Simulation summary

Calculations on an O vacancy with added 2 Cl near the interface of amorphous Al2O3 on amorphous InGaZnO4 (0.2 Å into the amorphous InGaZnO4 from interface 1) with HSE06 (remark: one site in one model; its depth differs with its charge; not checked against measurements) yield a binding energy (positive if bound) relative to 2 free Cl atoms (charge +1 before and after) of 3.30 eV.